First-principles data

compound	symmetry	case	theory	remark	hole eff. mass (directional harmonic avg.) [m₀]
Ge3SnZr2O9	Cmmm	at 12 GPa	DFT (r2SCAN)	doubtful	1.436